DFT results

r²SCAN+D3(BJ)-ATM run on orthorhombic ordered InP₀.₅As₀.₅ (Pmn2₁) finished: energy of formation = -0.37 eV/atom
rev-vdW-DF2 run on rhombohedral carbon (R-3m), +1.6% biaxial strain parallel to (0001), zero out-of-plane strain (remark: without LO-TO splitting) finished: top optical phonon = 1470 cm-1; vs measured: unstrained C (diamond, Fd-3m): highest zone-centre phonon = 1332 cm⁻¹ (single crystal, T2g, Raman)